Calculated properties

* gas-phase reaction SiCl4 + CH3C(O)OH → SiCl3OC(CH3)(O) + HCl: r2SCAN-D4//ωB97X-D3(BJ) enthalpy of reaction at 298 K -0.9 kJ/mol
* bare tetragonal SrTiO3(001), SrO-ended, ordered monolayer of the carboxylic acid C7H6O2 (R-COOH → RCOO* + H*, R = phenyl, H* on a surface anion): optB88-vdW on rev-vdW-DF2 geometries (remark: not checked against measurements; a small difference, which magnifies errors) differential reaction energy per molecule from 2.20 to 3.30 molecules/nm² (negative = favorable) -2.4 eV, differential reaction energy per molecule from 3.30 to 4.95 molecules/nm² (negative = favorable) -2.1 eV
* InN:Se (P6_3mc, N_Se = 4.5×10²⁰ cm⁻³, substitutional on 1.39% of the N sublattice), neutral dopants in a periodic supercell, undoped r2SCAN lattice parameters, without SOC: LAK on r2SCAN geometries (remark: not checked against measurements) number of conduction-band electrons per donor 1
* hydroxylated α-Al2O3(0001), with 15.3 bridging OH per nm², surface O atom (bonded to H and 2 Al, and to Al of the adsorbate; 0.1 Å above the adsorbate-free surface's top heavy atom) beside the adsorbed product of the step (O)2AlMe* + H2O → (O)2Al(OH)* + CH4 (earlier: AlMe3 monomer binds at O-H and loses Me as CH4, then the grafted group loses Me as CH4 to another O-H), coverage 0.73 per nm²: PBEsol ΔSCF on r2SCAN+rVV10 geometries (remark: its lab check passed, but had no case like this; the product may have lower forms) O 1s binding energy (referenced to the vacuum level of the adsorbate-free surface, calibrated to one measured line) 537.25 eV, O 1s core-level shift with respect to the substrate line 2.91 eV
* a-InGaZnO (In:Ga:Zn = 2:3:1), O atom (bonded to 2 In and 1 Ga; 2.31 Å from the defect) at an O vacancy with one H 2.5 Å away (charge -1; as H on metal; the missing O was bonded to 2 In, 1 Ga and 1 Zn; the metals nearest to the vacant site are In at 1.6 Å, Ga at 1.7 Å, Zn at 2.3 Å, In at 2.6 Å and In at 3.5 Å): LAK on r2SCAN geometries (remark: such values missed their lab check; a learned potential made the glass; metals trap two of the electrons, and in HSE06 such forms are almost never as stable as charge +1) ¹⁷O quadrupole coupling C_Q (eQV_zz/h) 4.72 MHz
* F-terminated Si(100)-(2×1) (one F per dimer atom), surface F atom (bonded to Zr of the adsorbate; 2.6 Å above the adsorbate-free surface's top heavy atom; one of 2 alike) beside reacted Zr(NMe2)4 (split into C4H12F2N2Zr (with F2 from the slab, with no bond to the surface) and 2 × C2H6N (on Si)), surface coverage 0.85 nm⁻²: r2SCAN ΔSCF on r2SCAN+rVV10 geometries (remark: its lab check passed, but had no case like this; other products may be lower) F 1s binding energy (referenced to the vacuum level of the adsorbate-free surface, calibrated to one measured line) 689.73 eV
* the reaction Ni(CH2CHCH2)2(g) + 12 N2O(g) → Ni(s) + 6 CO2(g) + 5 H2(g) + 12 N2(g): CCSD(T) with measured sublimation enthalpies reaction enthalpy ΔH at T = 298 K -36.85 eV
* reaction Co(Me-amd)2(g) + 7/4 BH3(g) → Co(s) + 7/4 BH2N(C(CH3)(NCH3))(CH3)(g) + 1/4 N2(g) + CH4(g), Me-amd: N,N'-dimethylacetamidinate: ωB97M(2) with measured sublimation enthalpies (remark: the same calculation in ωB97M-V missed its lab check) reaction enthalpy ΔH at T = 298 K -4.29 eV
* PH* + * → H* + P* on Al/Ru-terminated RuAl(110), with * a surface site: RPBE//rev-vdW-DF2 (remark: not checked against measurements) reaction energy with each species adsorbed separately -0.86 eV
* amorphous InGaZnO4 slab bearing 6.9 OH per square nanometer of surface, band of the twist of CH2 bonded to C and N (mixed with the wag of CH2 bonded to C and N; the higher in wavenumber of 2 such; one mode per cell) at the reacting site before the step O-H* + O-SiH2(NEt2)* → (O)2SiH2* + HNEt2 (earlier: SiH2(NEt2)2 binds at O-H and loses NEt2 as HNEt2), A_cell = 1.2 nm²: rev-vdW-DF2 (remark: such values missed their lab check in r2SCAN+rVV10; one small patch, and a learned potential made the glass) harm. freq. 1316 1/cm
* perovskite SrZrO3 with 1 Sr vacancy and 1 O vacancy in 8 formula units, lowest arrangement found, stress-free, space group Pm: HSE06 on r2SCAN+rVV10 geometries (remark: not checked against measurements) calculated bandgap 4.46 eV
* 4H-SiC, Si-on-C antisite next to a Si-on-C antisite, 4H polytype, charge 0, Cs symmetry, local vibrational mode: the 4th highest of 5, in a phonon gap: r²SCAN (remark: its lab check passed, but had no case like this) Δω_harm (²⁸Si→³⁰Si at defect Si) -2.5 1/cm
* bare (110) facet of InP, etch step *In + *PH2 + HBr(g) → *In-Br + PH3(g) (HBr turning PH2 into PH3; once the site has reacted with 2 HBr), A = 1.47 nm² per surface cell: rev-vdW-DF2//r2SCAN+rVV10 (remark: not checked against measurements; the reference surface relaxed to a lower form) ΔE_ads before reaction (negative if bound) -0.29 eV, reaction energy from the separated reactants to the separated products -0.59 eV, reaction energy from the separated reactants to the adsorbed products, before desorption -1.61 eV
* Ga1 N1, H interstitial next to Mn incorporated on the Ga sublattice, charge 0, spin 5/2, about C3v symmetry, nucleus: Ga with 4 N at 1.93 to 1.95 Å, 3.85 Å from the atom with the most spin, mean of 3 alike: DD-PBE0 on HSE06 geometries ⁶⁹Ga quadrupolar coupling constant C_Q 11.4 MHz, spin-up minus spin-down electron count in the atom's Voronoi cell 0.000 electrons
* amorphous Ga-Zn oxide (Ga:Zn = 5:1), O atom (bonded to 2 Ga and 1 Zn; 3.16 Å from the defect) at an O vacancy with one H 2.8 Å away (charge -1; as H on metal; the missing O was bonded to 3 Ga; the metals nearest to the vacant site are Ga at 1.5 Å, Ga at 1.6 Å, Ga at 2.3 Å, Ga at 2.9 Å and Ga at 3.1 Å): r²SCAN (remark: such values missed their lab check; a learned potential made the glass; metals trap two of the electrons) ¹⁷O quadrupole coupling C_Q (eQV_zz/h) 5.16 MHz, η_Q 0.27
* Cu(cyclo[CH2CH2CHCHCH2CHCHCH])(hfac) adsorbed on Al/Cu-terminated η2-CuAl(001) (axes b < c < a), hfac: hexafluoroacetylacetonate: RPBE//rev-vdW-DF2 (remark: the same calculation in rev-vdW-DF2 missed its lab check; close to its periodic image, so may depend on the cell's size) formation energy w.r.t. Cu(s) + CH4(g) + H2O(g) + HF(g) + H2(g) 20.03 eV
* α-Ga2O3 (R-3c) with Ge on 1.56% of the Ga sites (6.5×10²⁰ cm⁻³), periodic array of neutral dopants, at the undoped r2SCAN lattice, no spin-orbit coupling: r²SCAN (remark: the same calculation in HSE06 missed its lab check) calculated shift in bandgap energy from the undoped to the doped crystal (host-like band edges) -0.055 eV
* the gas-phase protolysis ZrCl4 + HN(CH3)2 → Zr(N(CH3)2)Cl3 + HCl: transition-state theory with Eckart tunneling on PBE0-D3(BJ)//ωB97X-D3(BJ) (remark: the same calculation in ωB97M-V missed its lab check on rates) base-10 logarithm of the limiting high-pressure rate constant k_∞ in cm³ molecule⁻¹ s⁻¹ at 100 °C -21.1, base-10 logarithm of the limiting high-pressure rate constant k_∞ in cm³ molecule⁻¹ s⁻¹ at 200 °C -19.5, base-10 logarithm of the limiting high-pressure rate constant k_∞ in cm³ molecule⁻¹ s⁻¹ at 300 °C -18.4, base-10 logarithm of the limiting high-pressure rate constant k_∞ in cm³ molecule⁻¹ s⁻¹ at 400 °C -17.7
* individual chromium atom on otherwise adsorbate-free W2N(001) with a tetragonal β-Mo2N-type lattice: rev-vdW-DF2 (remark: the same calculation in r2SCAN+rVV10 missed its lab check on metal adatoms; the surface is metastable, as it has a lower form; one such structure, met by chance) adsorption energy vs. the gas-phase atom in the incorporated or restructured geometry -3.932 eV
* In-Ga-O in the amorphous phase (In:Ga at. ratio 1:5), O atom (bonded to 1 In and 2 Ga; 2.79 Å from the defect) at an O vacancy holding one H (charge -1; as H on metal; the missing O was bonded to 1 In and 2 Ga; nearest metals In at 1.9 Å, Ga at 2.0 Å, Ga at 2.8 Å, Ga at 3.5 Å and Ga at 3.6 Å): r²SCAN (remark: not checked against measurements; a learned potential made the glass; it may ionize in a larger cell; metals trap two of the electrons, and in HSE06 such forms are almost never as stable as charge +1; without the cell's charged background, about 0.2 eV higher per unit of positive charge; with the core hole its sign may differ) initial-state chemical shift of the O 1s binding energy from its mean in the defect-free film 0.17 eV, initial-state contribution to the O 1s binding energy shift, referenced to the same atom with no defect present -0.06 eV
* the reaction Ir(CH2CHCH2)(CO)3(g) + 7/2 H2(g) → Ir(s) + 3 CO(g) + 3 CH4(g): RPBE//rev-vdW-DF2 (remark: this method missed its lab check, putting depositions too far uphill) ΔE_el for the reaction -1.77 eV, ΔG at 200 °C with each gas at 1 bar -2.58 eV, ΔG at 300 °C with each gas at 1 bar -2.82 eV, ΔG at 400 °C with each gas at 1 bar -3.04 eV
* B_Si at a Si dangling bond with two Si and one O back-bonds near the Si(001)/HfSiO4 interface, top interface HfSiO4/Si(001), no. 1, 0.7 Å on the Si side: r²SCAN (remark: one site in one model; shallow levels aren't counted; a nearby site is lower; a lower state of another sort isn't counted; includes a wider rearrangement of the stack; the carrier is trapped on other atoms nearby) charge state of lowest formation energy with E_F at the silicon valence band edge 1 e, charge state of lowest formation energy at the Si conduction band minimum 0.00 e
* the reaction RhCp(CO)2* → Rh(cyclo[CCHCHCHCH])(CO)2* + H* on Rh(211) precovered with 7.9 O per nm², 1.78 nm² cell: RPBE//rev-vdW-DF2 (remark: the layer rearranges into a higher form than its reference, and a lower one may exist) apparent activation energy relative to the gas-phase reactant 1.44 eV
* gaseous Ga(allyl)Me2, name: (allyl)dimethylgallium: G0W0@ωB97X-D3(BJ)//ωB97X-D3(BJ) (remark: not checked against measurements) E_B of occupied level 2 (numbered from the HOMO, degenerate levels grouped) 9.8 eV, E_B of occupied level 3 (numbered from the HOMO, degenerate levels grouped) 10.8 eV, E_B of occupied level 4 (numbered from the HOMO, degenerate levels grouped) 12.6 eV, E_B of occupied level 5 (numbered from the HOMO, degenerate levels grouped) 13.1 eV, E_B of occupied level 6 (numbered from the HOMO, degenerate levels grouped) 13.7 eV, E_B of occupied level 7 (numbered from the HOMO, degenerate levels grouped) 14.0 eV
* RhH(CO)4···SiHCl reactant complex on the gas-phase insertion pathway to Rh(SiH2Cl)(CO)4, singlet spin state: ωB97M-V//ωB97X-D3(BJ) (remark: not checked against measurements) enthalpy minus the summed enthalpies of the isolated reactants, all at 298 K -35.8 kJ/mol
* [Sn(C2HO4)(H2O)3]+ in water, roughly square pyramidal, singlet, ligand bound by 2 carboxyl O, protonated at carboxyl O; ligand, in any protonation state: oxalate: ωB97M-V/SMD//B3LYP-D4 with no outer waters E_HOMO -10.009 eV, lowest virtual orbital energy ε_L (possibly a diffuse state) 0.221 eV, continuum-model energy of solvation -352.9 kJ/mol, dipole moment (origin at the center of mass) 14.16 D
* β-ZrF4(-111) slab, ligand transfer F* + AlCl2(CH3) → Cl* + AlFCl(CH3), which hands Cl to a top Zr atom (originally bonded to 6 F), A = 1.80 nm² per surface cell: ωB97M-V//r2SCAN+rVV10 (remark: r2SCAN+rVV10 missed its lab check on barriers; a higher saddle may lie on the way) energy barrier from the adsorbed state 0.64 eV, transition-state energy relative to the separated reactants -1.00 eV, E_a,rev (from the adsorbed products) 0.36 eV, overall activation energy with desorption included, taken as the largest climb from any state to a later one 1.70 eV
* 2H-MoSe2, C interstitial: r2SCAN+rVV10 Bader charge on C for defect charge state q = +1 -1.05 e
* initially bare amorphous HfO2, then with 0.8 HCl per nm² added, recoil ejection of HfCl from the surface, HfCl launched as a whole along the outward normal, its Hf having 5 bonds to surface O and lying 2.21 Å below the outermost atom, 1.19 nm² surface cell, T = 0 K: r²SCAN (remark: not checked against measurements; a learned potential made the glass) energy required to fully detach neutral HfCl without re-optimisation of either fragment 19.60 eV
* wet-etch reaction in which aqueous HF cleaves the P-O bond of PO(OH)2-OPO(OH)2 (a molecular model of phosphosilicate glass), plus 3 explicit H2O, etchant conc. 1 M, proceeding associatively on a path other than the lowest found: ωB97M-V/C-PCM//B3LYP-D4 (remark: this method missed its lab check; rough, as a constrained structure stands in for a saddle) free energy of activation ΔG_act (25 °C, max. rise from reactants or any prior minimum) 91.3 kJ/mol
* reaction Mo(CH2CHCH2)Cp(CO)2* + O* → Mo(CH2CHCH2)(CO)2* + cyclo[CH(O)CHCHCHCH]* on Mo(321): rev-vdW-DF2 (remark: this method missed its lab check; an adsorbate's ring lies on the surface, and has nearly left its metal; the barrier may be far too high, as the path may not begin at the reactant's lowest pose; only an estimate, as no saddle converged) activation barrier with respect to the separately adsorbed reactants 2.41 eV
* Ga vacancy near the pseudomorphic Al0.25Ga0.75N/GaN(0001) interface, 4.2 Å inside GaN from its N-polar (000-1) interface with Al0.25Ga0.75N (interface 2), bonded to 4 N: HISS (remark: one site in one model; a metastable level in HSE06; the defect moves or rebonds away from this site; includes a wider rearrangement of the stack; the same calculation in HSE06 missed its lab check) +3/+2 trap level above the GaN valence band edge 1.54 eV